Within PET-MAD-S 1.6 (machine-learned potential), CSi₄Sn₃ [Pmm2] (-2% isotropic strain within the (001) plane) is found to have an E_strain of 6.614 meV per atom and an average in-plane stress (tensile positive) of -2.446 GPa. IrMo [Pnma] (uniaxial strain ∥ [001]: -1%) was studied in PET-OMAD-S (machine-learned potential), where its E_strain equals 1.620 meV per atom and its uniaxial stress (tension positive) equals -3.495 GPa. Ca2Au2AsSb [P3m1] (+2% biaxial strain in the (0001) plane) was studied in r2SCAN (remark: doubtful), where its E_strain equals 11.53 meV per atom. Within PET-OMat-S (machine-learned potential), Mn₅Pt [Cmmm] (+1.12% [001]/[100] shear strain) is found to have an E_strain of 0.523 meV per atom and a τ_shear of 1.144 GPa. In₂S₃ [Cc] (uniaxial strain ∥ [010]: -3%) was studied in MACE-MPA-0 (machine-learned potential), where its E_strain equals 2.298 meV per atom and its uniaxial stress (tension positive) equals -0.863 GPa. Within MEAM (force field), Co3Al2 [P4/mmm] (+1.5% biaxial strain in the (001) plane) is found to have an E_strain of 4.078 meV per atom and an average in-plane stress (tensile positive) of 3.630 GPa. ordered Mg₀.₂₅Hg₀.₇₅S [R3m] (+2.4% isotropic strain within the (0001) plane) was studied in MS0, where its E_strain equals 8.905 meV per atom and its average in-plane stress (tensile positive) equals 2.396 GPa. Within r2SCAN, Ag₂O₂Pd [Immm] (-2% isotropic strain within the (010) plane) is found to have an E_strain of 5.763 meV per atom and an average in-plane stress (tensile positive) of -3.368 GPa. Within LAK, AsS₃Tl₃ [R3m] (+0.8% isotropic strain within the (0001) plane) is found to have an E_strain of 0.228 meV per atom and an average in-plane stress (tensile positive) of 0.199 GPa. Cd₃Hg₂Se₂Te₃ [Cm] (+1.6% equibiaxial strain in (001), other strain components zero) was studied in Stillinger-Weber (force field), where its E_strain equals 5.316 meV per atom and its average in-plane stress (tensile positive) equals 1.647 GPa. BrTe [C2/m] (+1.12% [010]/[100] shear strain) was studied in PET-OMat-S+D3(BJ) (machine-learned potential), where its E_strain equals 0.216 meV per atom and its τ_shear equals 0.195 GPa. Within SevenNet-0 (machine-learned potential), brownmillerite Sr2In2O5 [Ima2] (-0.5% uniaxial strain along [010]) is found to have an E_strain of 0.151 meV per atom and a uniaxial stress (tension positive) of -0.598 GPa. Within PET-MAD-S 1.6 (machine-learned potential), Sc2S2Te [Immm] (-1.5% biaxial strain in the (001) plane) is found to have an E_strain of 4.456 meV per atom and an average in-plane stress (tensile positive) of -1.974 GPa. Within r2SCAN, CdIn2SiO6 [R3] (+3% uniaxial strain along [0001]) is found to have an E_strain of 6.488 meV per atom and a uniaxial stress (tension positive) of 6.436 GPa. CF₃I [Cmc2₁] (+0.75% isotropic strain within the (010) plane) was studied in r²SCAN+D3(BJ), where its E_strain equals -0.332 meV per atom and its average in-plane stress (tensile positive) equals 0.109 GPa. Within PET-OMAD-S (machine-learned potential), AlIn₂PdRh₂Zr₃ [Amm2] (+2% equibiaxial strain in (001), other strain components zero) is found to have an E_strain of 11.86 meV per atom and an average in-plane stress (tensile positive) of 4.973 GPa.